amorphous HfO2 with 6.7 OH/nm², reaction C3H9OSi* + H2O → C3H10OSi + OH* at a full inhibitor layer of hexamethyldisilazane (bound by SiMe3(NHSiMe3) + H* → SiC3H9* + SiC3H11N; 2.5 per nm²), simulation cell cross-section 1.19 nm² by r²SCAN+rVV10 (remark: one patch of a glass that a learned potential made) -> atoms-in-molecules (AIM) charge of the reacting Hf atom at the transition state 2.76 e, atoms-in-molecules (AIM) charge of the reacting H atom at the transition state 0.64 e
pristine Cu(111), reaction HfCp(NMe2)3 → Hf(C5H5)(NMe2)2* + NMe2* (HfCp(NMe2)3 = (cyclopentadienyl)tris(dimethylamido)hafnium) at a full inhibitor layer of diethyl sulfide (bound by Et2S → C4H9S* + ½ H2; 2.7 per nm²), less one molecule per cell,, simulation cell cross-section 1.48 nm² by r²SCAN+rVV10 (remark: an unconfirmed saddle; the inhibitors move aside, over an unknown barrier) -> atoms-in-molecules (AIM) charge of the reacting Hf atom at the transition state 2.22 e, atoms-in-molecules (AIM) charge of the reacting N atom at the transition state -1.14 e
α-cristobalite SiO2(101) terminated by 4.9 non-geminal single silanol groups per nm², reaction O-Hf(OMe)3* + H2O → O-Hf(OH)(OMe)2* + MeOH (co-reactant's ligand exchange; following O-H* + Hf(OMe)4 → O-Hf(OMe)3* + MeOH; the grafted Hf is bonded to one O and one OH of the surface), periodic surface cell, 1.63 nm² by r²SCAN+rVV10 -> Bader partial charge of the reacting hafnium atom at the transition state 2.71 e, Bader partial charge of the reacting hydrogen atom at the transition state 0.62 e
pristine Ru(0001), reaction HfCp2Cl2 → Hf(C5H5)2Cl* + Cl* (HfCp2Cl2 = dichlorobis(cyclopentadienyl)hafnium) at a full inhibitor layer of aniline (bound by aniline → C6H6N* + ½ H2; 1.9 per nm²), less one molecule per cell,, simulation cell cross-section 1.57 nm² by r²SCAN+rVV10 (remark: an unconfirmed saddle) -> atoms-in-molecules (AIM) charge of the reacting Hf atom at the transition state 2.05 e, atoms-in-molecules (AIM) charge of the reacting Cl atom at the transition state -0.63 e